Calculated properties

Task: estimate the PET-OMAD-S (machine-learned potential) result for ordered Cd0.5Zn0.5S (P-4m2).
Answer: mean atomic volume 21.8 Å³/atom

Q: What does DFT-PBEsol give for AlBNP (P3m1) ((0001) biaxial strain, ε = +0.8%)?
A: The mean atomic volume is 11.6 Å³/atom.